Simulation summary

Ge7C (space group #164), B substitutional on C (BC), 25% B-doped / optB86b-vdW / density of states N(E) averaged over approximately EF ± 0.4 eV: 0.154 states/eV per atom
GeSi5 (space group #10), Al substitutional on Ge (AlGe), 1 of 4 replaced / DFT-PBEsol / lattice constant a: 6.707 Å / b: 3.858 Å / mean distance between the dopant and its 4 nearest neighbours: 2.424 Å / lattice volume change on a per-atom basis: 0.464 %